DFT results

r²SCAN run on rhombohedral V3W3Si2 (space group R32) finished: bulk modulus = 256 GPa